crystal & system & theory & remark & V$_{top}$ − V$_{bottom}$ (mean electrostatic potential at each layer's atoms) [mV] \\
\hline
Bernal-stacked bilayer BN in the parallel Ab Bc configuration & at -1% biaxial strain, sites lettered from the bottom, anions in capitals & rev-vdW-DF2 with spin-orbit coupling & not checked against measurements & 123.3 \\
a bilayer of α-In2Se3 (fourfold side down) on α-In2Se3 (fourfold side up) in AcBbA BcCaB stacking & at -4% biaxial strain, sites lettered from the bottom, anions in capitals & rev-vdW-DF2 with spin-orbit coupling & not checked against measurements; a layer's own planes slip at some shifts, so it may keep its form only by symmetry & -17.2 \\